According to DFT (PBEsol), orthorhombic Na2SnBr4 in Cmmm, #65 has a lowest optical-branch frequency at the BZ center (negative for an imaginary mode) of 38.28 cm⁻¹.

At the DFT (PBEsol) level, tetragonal Co5PbGe in P4/mmm, #123 shows a lowest optical-branch frequency at the BZ center (negative for an imaginary mode) of 60.71 cm⁻¹.